Formula  Space group  Method  L* (CIELAB colour)  CIELAB a*  CIELAB b* (+ yellow, − blue)  Chroma (C*ab)
La4P2SeCl  P2/m, #10  r²SCAN+rVV10  41  -2  -20  20
HfCu4In  F-43m, #216  r²SCAN  87  -1  8  8